PtGaF6 (C2/m) | hybrid DFT (HSE06) (remark: doubtful: it includes the strain energy of another functional's geometry) | ΔE_f -1.83 eV/atom
tetragonal HgCdBe2S4 (I-4, #82) | hybrid DFT (HSE06) | ΔE_f -0.82 eV/atom
Mn2Sn (P4/nmm) | PET-OMat-S (machine-learned potential) | ΔE_f 0.13 eV/atom
monoclinic Ca4Sr2TeS5 (C2, #5) | DFT (r2SCAN) | ΔE_f -2.34 eV/atom
trigonal In3CuNi2 (P-3m1, #164) | DFT (r2SCAN) | ΔE_f -0.05 eV/atom
hexagonal Mg5Pd (P-62m, #189) | DFT (PBEsol) | ΔE_f -0.22 eV/atom
trigonal SnCSi (P3m1, #156) | DFT (LDA) | ΔE_f 0.72 eV/atom
Ca2MgNBi (P4/mmm) | PET-OMat-S (machine-learned potential) | ΔE_f -0.85 eV/atom
tetragonal ordered Ba0.5Sr0.5Cu (P4/mmm, #123) | PET-MAD-S 1.6 (machine-learned potential) | ΔE_f 0.10 eV/atom
monoclinic ZrKSbO5 (C2/c, #15) | SevenNet-l3i5 (machine-learned potential) | ΔE_f -2.15 eV/atom
Pt8Pd (I4/mmm) | DFT (r2SCAN) | ΔE_f -0.01 eV/atom
ZrIr2SSe5 (Cm) | r2SCAN+rVV10 | ΔE_f -0.75 eV/atom